Computed values

With PBEsol, with HSE06's band energies, we obtain for wurtzite gallium mononitride [#186] (carriers: electrons) an electron mobility μe along the most favorable axis, from full electron–phonon matrix elements of 1800 cm2/V·s, a basal-plane electron mobility (tetragonal, trigonal or hexagonal crystal) of 1800 cm2/V·s, an electron mobility μn parallel to c (tetragonal, trigonal or hexagonal symmetry) of 1700 cm2/V·s, a product of the electron mobility and the 3/2 power of the relative DOS effective mass of 160 cm2/V·s, an electron transport lifetime τtr of 210 fs and an abs(S) at ne = 10¹⁸ cm⁻³ (same model) of 260 μV/K.
With Boltzmann equation in the hybrid HSE06, we obtain for MgCdSe2 [P-4m2] (temperature: 300) an orientationally averaged κph at T = 300 K from the BTE with HSE06 force constants of 8.22 W m-1 K-1, a lattice thermal conductivity along the least conductive direction at 300 K (BTE, HSE06) of 7.23 W m-1 K-1, a κL,max/κL,min at 300 K (HSE06, BTE) of 1.21, a HSE06-BTE average phonon linewidth normalized by frequency at 300 K of 1.04 % and a HSE06 BTE fraction of phonon thermal conductivity arising from intermode tunneling at 300 K of 0.64 %.
Calculations on Ba2HfS4 [#139] with DFT-HSE06 yield an electron Fermi-surface complexity factor calculated with the HSE06 hybrid functional of 5.5, a me* (HSE06, lightest direction) of 0.19 m0, a smallest HSE06 direct gap between the first and second conduction bands near the band edge of 1.03 eV, an assured Nv*K* for electrons (HSE06) of 4.4, an assured HSE06 electron DOS effective mass of 0.76 m0 and a min[E_CB2(k) − E_CB1(k)] for k near the CBM (HSE06, up to 5 eV) of 1.03 eV.
Calculations on Sc4Ir3 [#166] with r²SCAN+D4 yield a ratio of the second-largest to the largest principal plasma energy of 0.93, a solar absorptivity of a planar surface of 45 % and a polarization contrast in reflectance at 1064 nm of 4 points.
With r²SCAN+U, we obtain for Sc3WO7 [C2221] a largest site-resolved magnetic moment of 0.40 μ_B, a spontaneous magnetization of 0.00 T and an energy change from FM to the most stable non-FM ordering of -1 meV per magnetic atom.
With DFT-HSE06, we obtain for Ca3GaAs3 [#62] a theoretical min. direct gap of 1.02 eV.
Calculations on VO(AsO4) (vanadyl arsenate) [#9] with DFT-r2SCAN yield a magnetic moment per atom of 0.00 μB/atom.
Calculations on cubic niobium-three-tin with r²SCAN, from the Fermi surface yield a directionally averaged Drude plasma energy of 3.55 eV.
Calculations on La2Rh2Sn [#127] with DFT-r2SCAN yield a volumetric mass density of 8.59 g/cm3, a signed distance to the hull of all other phases (positive above) of 47 meV per atom, an atomization energy per atom of 5.23 eV atom⁻¹ and a density of states at the Fermi level of 0.56 per eV per atom.
Calculations on RbF·H2O [#62] with r²SCAN+rVV10 yield a volumetric mass density of 3.02 g/cm3, a signed distance to the hull of all other phases (positive above) of -16 meV per atom and an atomization energy per atom of 3.67 eV atom⁻¹.
With DFT-r2SCAN, we obtain for CdAsP [#33] a r2SCAN-calculated ε_inf of 9.64.
With DFT-HSE06, we obtain for Ca2BN [P21/c] (temperature: 300) (remark: without scattering by electrons; metallic, and in good metals electrons carry most of the heat; the lattice part leaves out scattering by electrons, so may be too high) a phonon thermal conductivity in the direction of highest conductivity at 300 K from HSE06 Boltzmann transport calculations of 8.91 W m-1 K-1, an isotropic average of κl at 300 K in the absence of isotopic disorder (HSE06 Boltzmann transport calculation) of 6.00 W m-1 K-1, a HSE06 lattice thermal conductivity in the a direction at 300 K from the phonon BTE of 4.16 W m-1 K-1, a bb component of the lattice thermal conductivity tensor at 300 K (BTE with HSE06 force constants) of 4.67 W m-1 K-1 and a component of the lattice thermal conductivity tensor along c at 300 K (DFT-HSE06, BTE) of 8.91 W m-1 K-1.
Calculations on rhombohedral Bi2Te3 [R-3m] (temperature: 300, bands: hse06, carriers: holes, doping: 19) with strained cells' levels (r²SCAN, without spin-orbit coupling) yield a deformation potential constant for holes of 4.0 eV.
Calculations on Ni3Cd2In [#191] with DFT-r2SCAN yield a bulk modulus of 110 GPa.
With DFT-r2SCAN, we obtain for BaCu2Sb2 [#129] a formation energy from the elements of -0.55 eV atom⁻¹.
With r²SCAN+rVV10, we obtain for the (0 0 1) face of KAlF4 (potassium aluminium tetrafluoride) [#127] an E_surf of 0.40 J/m^2.